1. alpha-quartz SiO₂, C at the O position next to interstitial Cu (C_O–Cuᵢ), charge +2, spin 1/2, about C1 symmetry, nucleus: O with 2 Si at 1.58 to 1.64 Å, 2.81 Å from the atom with the most spin: r2SCAN on HSE06 geometries (remark: may be spin-contaminated) oxygen-17 quadrupole coupling constant (QCC) -4.96 MHz, Voronoi spin population of the atom 0.040 electrons
2. monoclinic HfO₂, S at the O position next to an O vacancy (S_O–V_O), first O site 3-coordinate by Hf, mean 2.08 Å, second O site 3-coordinate by Hf, mean 2.08 Å, spin-only moments 0 μB (charge 0) and 1 μB (charge -1), charge 0 in a higher-lying local minimum: DD-r2SCAN (remark: one charge is never the lowest (negative U)) total mass-weighted distortion ΔQ (0/-1) 2.98 amu^½ Å, maximum ionic displacement between the 0 and -1 charge states 0.17 Å